Computed values

4H-SiC (P63mc), point defect N(i), total magnetization (μB): 1 for q = +2, 0 for q = +1 | DFT (r2SCAN) (remark: one charge would lose its carrier to a band) | ΔQ (+2/+1): 0.84 amu^½ Å | maximum displacement of any atom between the q = +2 and q = +1 geometries: 0.07 Å
gas-phase reaction Sr(NH2)2 → Sr(NH2) + NH2 | CCSD(T)//PBE0-D3(BJ) (remark: not checked against measurements) | bond dissociation energy at 298 K (as an enthalpy): 303.1 kJ/mol
pair of neutral Si and P atoms in vacuum, lowest state found, positive when the dipole vector (− to +) points toward P | scalar-relativistic r2SCAN | dipole moment at a separation of 0.9 Å: 0.05 D | dipole moment at a separation of 1 Å: 0.03 D | dipole moment at a separation of 1.1 Å: -0.11 D | dipole moment at a separation of 1.2 Å: -0.33 D | dipole moment at a separation of 1.3 Å: -0.58 D | dipole moment at a separation of 1.4 Å: -0.80 D
intermediate in the aqueous oxidation of the Si-Si bond of Si(OH)-Si at a corner of a ten-atom cage cut from silicon and capped with H, as on a (111) face (a cluster model of silicon) by HO2⁻, 3 further explicit waters, etchant at 1 mol/L, multistep oxidation; at this point: adduct | B3LYP-D4/C-PCM | length of the Si–Si bond to the leaving group: 2.363 Å
Cu_Al at the Σ5 (310)[001] STGB of CsCl-type IrAl, one solute per 0.85 nm² of boundary area | DFT (r2SCAN) (remark: not checked against measurements) | effect of solute on work of separation, per solute atom, Rice-Wang (positive = cohesion-enhancing, negative = embrittling), ground-state solute site on either fracture surface: 0.76 eV | ΔW_sep (solute at its lowest-energy fracture-surface site): 0.14 J m-2 | solute segregation energy to the free surface of IrAl, substitutional bulk reference, most favourable site on either fracture surface (negative favours segregation): 0.70 eV
NaTaO3 with the perovskite structure, biaxially strained (001) film, ε = -2%, Pnma structure, a_pc ≤ b_pc, single domain, clamped (constant strain), T = 0 K | DFT (PBEsol) (remark: the same calculation in r2SCAN+rVV10 missed its lab check; the soft mode is very sensitive to the pseudopotentials) | secant permittivity along the film normal between ±1 MV/cm: 216 | induced polarization along the film normal at E = 1 MV/cm: 19.02 μC/cm2 | stored energy density at an out-of-plane field of 1 MV/cm: 5.19 J/cm³
RhSi (Pnma), (100) surface, outer planes as cut: Si/Rh2/Si/Si at depths of 0.0/1.0/2.1/2.8 Å, axes: 5.6 × 3.1 × 6.4 Å | r2SCAN+rVV10//rev-vdW-DF2 (remark: not checked against measurements) | specific surface energy: 2.92 J m-2
wurtzite AlN with Zn on 8.33% of the cation sites and Si on 8.33% of the cation sites, (0001) film at -2% biaxial strain, one quasi-random Al40Zn4Si4N48 cell, single domain | DFT (r2SCAN) (remark: the same calculation in r2SCAN+rVV10 missed its lab check) | effective piezoelectric coefficient d33,f of a clamped film along the film normal: 2.34 pm/V
Rh (Fm-3m), cleavage through a sheet of Mg on Rh sites in the (111) plane, 4.0 Mg per nm² or 1 per 4 primitive cells of the plane, neutral cell, cut between atomic planes 2.19 Å apart | RPBE on rescaled r2SCAN geometries (remark: not checked against measurements; may be of another magnetic state) | W_sep(with Mg) − W_sep(pure) per Mg atom for rigid cleavage: -0.22 eV | maximum traction under rigid separation (estimated at the r2SCAN peak-traction opening): 27.5 GPa | relative change in cohesive strength vs. the pure crystal (estimated at the r2SCAN peak-stress separation): -7.7 %
three-Ga-backed N dangling-bond trap near Si3N4 on polar-face GaN, 1.0 Å into the GaN from interface 2, the N face, (000-1), of GaN against Si3N4, total charge +1, reaction: N-H + H on an anion → bare N + H2 | DFT (r2SCAN) (remark: one path at one site in one model; the bonds that change differ from those named; a doubtful saddle; no saddle lies above both ends; more than one step, with one saddle converged; a lower spin state wasn't relaxed; not checked against measurements) | transition-state energy relative to an isolated neutral dangling bond, gas-phase H2 and a hole at the valence-band maximum of GaN: -0.35 eV
clean RuAl(110) surface, Si atom (bonded to 2 F, and to 2 Ru of the surface) of intact adsorbed SiF2, at a coverage of 1.00/nm² | r2SCAN ΔSCF on r2SCAN+rVV10 geometries (remark: not checked against measurements) | Si 2p3/2 BE shift from Si with 2 bonded F neighbors in SiF2 vapor (WF of the adsorbate-free surface added): -5.15 eV | initial-state Si 2p3/2 CLS vs Si bonded to 2 F in SiF2(g), after adding Φ of the adsorbate-free surface: -0.69 eV | relaxation contribution to the Si 2p3/2 chemical shift relative to Si bonded to 2 F in the free SiF2 molecule, after addition of the adsorbate-free substrate's work function: -4.46 eV
pair of neutral Sn and Tl atoms in vacuum, lowest-energy state found, classical scattering from the repulsive branch, Sn incident on Tl at rest, as a function of laboratory energy | scalar-relativistic r2SCAN (remark: not checked against measurements) | cross-section for nuclear stopping at an energy of 158 eV: 431 eV Å² | cross-section for nuclear stopping at an energy of 474 eV: 861 eV Å² | cross-section for nuclear stopping at an energy of 1581 eV: 1660 eV Å² | cross-section for nuclear stopping at an energy of 4742 eV: 2800 eV Å²
the gas-phase dissociative electron attachment e⁻ + WO → W⁻ + O | r2SCAN-D4//ωB97X-D3(BJ) (remark: not checked against measurements; includes a large, rough spin-orbit shift; a ground state's spin is unsure) | reaction threshold energy from thermochemistry at 0 K: 6.23 eV
the gas-phase dissociation SH(NEt2) → S(NEt2) + H | B2GP-PLYP-D3(BJ)//ωB97X-D3(BJ) (remark: not checked against measurements) | D_0: 2.77 eV
siloxane-bridged α-quartz SiO2(0001) with 2.8 HBr/nm² adsorbed on the bare surface, surface area of 1.44 nm² per cell | r2SCAN+rVV10 (remark: a rebuilt layer, which a real surface needn't reach) | average Bader charge on added Br atoms coordinated to 1 Si: -0.73 e | mean Br-Si bond distance for added Br coordinated to 1 Si: 2.181 Å
gas-phase dissociation BMe2(SiCl3) → BMe2 + SiCl3 | B2GP-PLYP-D3(BJ)//ωB97X-D3(BJ) (remark: not checked against measurements) | D_0: 3.78 eV
the gas-phase dissociative electron attachment e⁻ + GaFI2 → GaFI + I⁻ | r2SCAN-D4//ωB97X-D3(BJ) (remark: not checked against measurements) | reaction threshold energy from thermochemistry at 0 K: -0.20 eV
gas-phase dissociation RhCp(cod)⁺ → Rh(cod)⁺ + Cp, cod: 1,5-cyclooctadiene | ωB97M-V//ωB97X-D3(BJ) (remark: not checked against measurements) | dissociation energy at 0 K: 3.38 eV
monoclinic ZrO2 (P21/c), Rh on Zr's site, charge -1 | DFT (r2SCAN) | O Bader charge averaged over 2 atoms located 2.0 Å from the center of the defect: -1.15 e | O Bader charge averaged over 2 atoms located 2.1 Å from the center of the defect: -1.23 e | O Bader charge averaged over 2 atoms located 2.2 Å from the center of the defect: -1.27 e | Bader charge of one O atom 2.9 Å from the defect center: -1.30 e | Bader charge of one Zr atom 3.1 Å from the defect center: 2.65 e | Bader charge of one Zr atom 3.3 Å from the defect center: 2.65 e
wurtzite GaN (P63mc), Fe on Ga's site, with the pure elements as reservoirs | hybrid DFT (HSE06) (remark: a hybrid suits this metal reservoir poorly; not checked against measurements) | formation energy with the Fermi level at midgap: 1.12 eV | ground-state defect charge for E_F − E_V = E_g/2: 0.00 e | formation energy in the +1 charge state with the Fermi level at the valence band maximum: 1.10 eV | formation energy in the 0 charge state with the Fermi level at the valence band maximum: 1.12 eV | formation energy in the -1 charge state with the Fermi level at the valence band maximum: 3.84 eV
AlN in the NaCl (B1) structure containing 8.33% zinc and 8.33% hafnium on the metal sites, fully relaxed, single Al40Zn4Hf4N48 SQS | HSE06 on r2SCAN+rVV10 geometries (remark: this method missed its lab check) | computed E_g (counting any defect levels): 3.44 eV
amorphous ternary oxide containing indium and gallium in a mole ratio of 1 to 5, O atom (bonded to 3 Ga; 2.70 Å from the defect) at interstitial H (charge -1; as H on metal; nearest metals Ga at 1.5 Å, Ga at 2.5 Å, In at 2.5 Å, Ga at 3.0 Å and Ga at 3.2 Å) | DFT (r2SCAN) (remark: such values missed their lab check; a learned potential made the glass; usually not the lowest form at this charge; includes a lasting rearrangement of the glass) | ¹⁷O quadrupolar coupling constant C_Q: 4.09 MHz | η_Q: 0.67
aqueous-phase silicon–nitrogen bond hydrolysis assisted by NH3 in silicon nitride modeled as the Si(NH2)3-NHSiH3 cluster, 3 additional explicit water molecules, 1 M etchant, associative mechanism | ωB97M-V/SMD//B3LYP-D4 (remark: this method missed its lab check) | electronic energy of the reactant complex relative to the isolated reactants: -45.6 kJ/mol | electronic energy of the first transition state (Si–O bond formation with hydrogen transfer) with respect to the isolated reactants: -5.3 kJ/mol | electronic energy of INT (adduct) relative to infinitely separated reactants: -18.5 kJ/mol | electronic energy of TS2 (Si-N bond cleavage and H transfer) relative to the separated reactants: 8.8 kJ/mol | electronic energy of the product complex relative to the isolated reactants: -99.3 kJ/mol
HfO2 (Pca21), Ti on Hf's site next to interstitial O, in its lowest form at each charge | DD-r2SCAN (remark: not checked against measurements) | ε(2−/0) − E_v: 2.78 eV | pressure coefficient of the (0/-2) transition level relative to the valence band maximum: 5 meV/GPa | pressure derivative of the (0/-2) level depth below the conduction-band minimum: 6 meV/GPa
Cl at an interstitial site in amorphous InGaZnO4 formed by cooling at 270 K/ps, at a site hosting a chloride anion at q = -1, Cl coordinated to Zn (2.34 Å) and In (2.53 Å), E_F = E_C, ½Cl2 reference | hybrid DFT (HSE06) (remark: a learned potential made the glass; not checked against measurements; one site in one model) | charged-state formation energy (q = -1): -1.13 eV
β-Si3N4(0001) with 6.0 NH2 and 6.0 NH per nm², band of the bend of NH bonded to two Si (mixed with the wag of NH2 bonded to Si; torsion of NH2 bonded to Si; the 3rd highest in wavenumber of 3 such; one mode per cell) at the reacting site after the step Mo(CO)6 → Mo(CO)5* + CO, 1.5 nm² cell | rev-vdW-DF2 (remark: not checked against measurements; the product may have lower forms) | IR intensity per cell with the field normal to the surface: 4.1 km/mol
Ru2Al3 (I4/mmm), randomly placed Al atoms on Ru sites, 6.0 per 100 lattice sites, or 15% of the Ru sites | DFT (PBEsol) | minimum Ru–Ru nearest-neighbor distance: 2.99 Å | d_min(Ru–Al): 2.46 Å | minimum Al–Al nearest-neighbor distance: 2.57 Å
H-terminated Si(100)-(2×1) (one H per dimer atom), Cl atom (in Cl3In; bonded to In, and to Si of the surface) of reacted InCl3 (inserted into a surface Si-Si bond), at a coverage of 0.85/nm² | PBEsol ΔSCF on r2SCAN+rVV10 geometries (remark: its lab check passed, but had no case like this; other products may be lower) | BE(Cl 2p3/2) relative to E_vac of the surface prior to adsorption (single-line experimental calibration): 204.32 eV
wurtzite AlN with B on 16.7% of the cation sites, (0001) film at -3% biaxial strain, one quasi-random Al40B8N48 cell, uniform polarization reversal through the layered hexagonal structure | DFT (PBEsol) (remark: not checked against measurements) | activation barrier for ferroelectric switching: 471.7 meV per formula unit | energy of the switched state relative to the initial state, with the dopant sites unchanged: 1.1 meV per formula unit
clean C54 TiSi2(001) surface, C atom (bonded to 2 F and C) of intact adsorbed hexafluorobutadiene, at a coverage of 0.64/nm² | r2SCAN on r2SCAN+rVV10 geometries (remark: the thin slab distorts; the surface is metastable, as it has a lower form; at best metastable, as a reacted form is lower) | net Bader charge of the carbon atom in the ground state: 1.01 e | atoms-in-molecules (AIM) charge on C with the core vacancy present and its charge counted: 0.24 e | adsorbate Bader electron gain in the core-hole state (overstates charge transfer): 1.02
gaseous GaMe2(OH2), name: aquadimethylgallium | ωB97M-V//ωB97X-D3(BJ) (remark: not checked against measurements) | vertical ionization potential: 6.32 eV | adiabatic ionization potential: 5.03 eV | vertical first electron affinity: 0.24 eV | adiabatic electron affinity for forming the anion as weakly bound fragments: 1.15 eV | vertical detachment energy of the anion (weakly bound fragments): 1.73 eV
gaseous In(CH2Ph)Cl2 | PBE0-D3(BJ) | R(In-C), central atom-ligand: 2.156 Å | R(In-Cl), central atom-ligand: 2.327 Å | intrinsic atomic orbital (IAO) charge of the central In atom: 0.98 e | Bader charge of the central In atom: 1.45 e